FGaO in Fddd, orthorhombic / r2SCAN / F 2p electron count per atom (filled states): 5.5 / DOS-weighted average of E − E_VBM over occupied F 2p states: -3.54 eV
Cs3PdAu2Br9 in P-3m1 / r²SCAN+rVV10 / Br 4p electron count per atom (filled states): 5.5 / Br 4p-band center vs. EF (occupied states): -2.56 eV
Ra2CdGe2O7 in P-421m / r2SCAN / Cd 4d electron count per atom (filled states): 10 / DOS-weighted average of E − E_VBM over occupied Cd 4d states: -5.88 eV / Ge 4s electron count per atom (filled states): 0.5 / DOS-weighted average of E − E_VBM over occupied Ge 4s states: -6.32 eV / Ge 4p electron count per atom (filled states): 1.0 / DOS-weighted average of E − E_VBM over occupied Ge 4p states: -3.25 eV
CaCl5RbTl2 in Immm, orthorhombic / r²SCAN+rVV10 / Rb 4p electron count per atom (filled states): 6.0 / DOS-weighted average of E − E_VBM over occupied Rb 4p states: -9.62 eV / Tl 6s electron count per atom (filled states): 2.0 / DOS-weighted average of E − E_VBM over occupied Tl 6s states: -3.03 eV / Tl 6p electron count per atom (filled states): 0.7 / Cl 3p electron count per atom (filled states): 5.6